DFT results

hexagonal ZrAu2Zn3 (space group P6/mmm) by r2SCAN => interband imaginary permittivity ε″ at 3 eV 16, interband imaginary permittivity ε″ at 5 eV 8.3
triclinic C19H14N4OS (space group P-1) by r2SCAN+rVV10 => E_hull 245 meV atom⁻¹, atomization energy per atom 5.24 eV per atom, D_calc 1.50 g/cm³
orthorhombic DyFe2SiC (space group Cmcm) by r2SCAN => highest spin magnetic moment μ_spin in any atom-centred sphere with 4f moments left out 1.83 Bohr magnetons, energy of the lowest competing magnetic order relative to the lowest altermagnetic order -119 meV per magnetic atom
orthorhombic Gd2YTaO7 (space group Cmcm) by r2SCAN => T_N 3.6 K, mean-field transition temperature T_MF 6.2 K, T_CW -6.7 K, magnon bandwidth 0.45 meV, maximum magnon propagation speed 0.20 km/s, minimum spin-wave velocity 0.10 km/s
orthorhombic Zr2AuB2 (space group Cmmm) by r2SCAN => DOS(E_F) (with SOC) 0.49 per eV per atom
tetragonal K3CdH5 (space group I4/mcm) by r2SCAN => shear elastic modulus 12.2 GPa, tensile modulus 29.5 GPa, Poisson ratio 0.21, D_calc 2.32 g/cm³, bulk modulus B 16.7 GPa, universal anisotropy 0.26
CaSe2 (space group Pa-3) by r2SCAN+rVV10 => electron density-of-states effective mass 7.9 m0, N_C (300 K) 5.6e+20 cm^-3, energy separation to the next conduction band 0.00 eV, hole effective mass m_h* 1.2 m0, effective hole mass for density of states calculations 6.9 m0, valence band effective density of states N_v at 300 K 4.6e+20 cm^-3
monoclinic Fr2Pu2O7 (space group C2/m) by r2SCAN+U => formation energy per atom -2.52 eV per atom
Cs4SrCa3Br12 (space group Im-3m) by r2SCAN+rVV10 => Cs 5p orbital occupancy per atom 6.0, occupied Cs 5p band center relative to the valence band maximum -6.65 eV, Br 4p orbital occupancy per atom 5.8, occupied Br 4p band center relative to the valence band maximum -1.04 eV
rock-salt GeSe (space group Fm-3m) by HSE06 + SOC => electron density-of-states effective mass 0.27 m0, N_C (300 K) 3.5e+18 cm^-3, hole effective mass m_h* 0.046 m0, effective hole mass for density of states calculations 0.10 m0, valence band effective density of states N_v at 300 K 8.5e+17 cm^-3
Na2In2IrO6 (space group C2/m) by HSE06 => theoretical lowest direct bandgap 1.50 eV
Fe-langasite Sr3Fe3SbSi2O14 by r2SCAN+U shifted to the HSE06 gap => direct absorption onset at α = 1 μm⁻¹ 4.40 eV, theoretical E_onset − E_g 0.35 eV, direct absorption onset at α = 10 μm⁻¹ 4.80 eV, 589 nm absorption coefficient due to k-conserving transitions 0.00 per μm, limiting efficiency of a 0.5-micrometre-thick solar cell based on the direct absorption spectrum 0.0 %